Formula; Functional; Remark; log₁₀ of the second-order rate constant (cm³ molecule⁻¹ s⁻¹) in the infinite-pressure limit at 100 °C; log₁₀ of the second-order rate constant (cm³ molecule⁻¹ s⁻¹) in the infinite-pressure limit at 200 °C; log₁₀ of the second-order rate constant (cm³ molecule⁻¹ s⁻¹) in the infinite-pressure limit at 300 °C; log₁₀ of the second-order rate constant (cm³ molecule⁻¹ s⁻¹) in the infinite-pressure limit at 400 °C
protonolysis reaction RuOF4(g) + N2H4(g) → RuO(NH2NH)F3(g) + HF(g); transition-state theory with Eckart tunneling on r²SCAN-D4//ωB97X-D3(BJ); "the same calculation in ωB97M-V missed its lab check on rates; in ωB97M-V at 300 °C it's limited by collisions, so only an upper bound; overstated, as the saddle lies below the reactants"; -9.4; -9.3; -9.3; -9.3
gas-phase abstraction SiH(N(CH3)2)3 + H → Si(N(CH3)2)3 + H2; transition-state theory with Eckart tunneling on PW6B95-D3(BJ)//ωB97X-D3(BJ); part of the path wasn't followed, so the barrier may be higher; -10.3; -10.1; -10.1; -10.0
the gas-phase abstraction TiF4 + SiH3 → TiF3 + SiH3F; transition-state theory with Eckart tunneling on ωB97M-V//ωB97X-D3(BJ); not checked against measurements; -16.3; -15.4; -14.9; -14.4
exchange reaction B(CH3)3(g) + SiH2Cl2(g) → BCl(CH3)2(g) + SiH2ClCH3(g); transition-state theory with Eckart tunneling on ωB97M-V//ωB97X-D3(BJ); not checked against measurements; -39.2; -34.1; -30.7; -28.3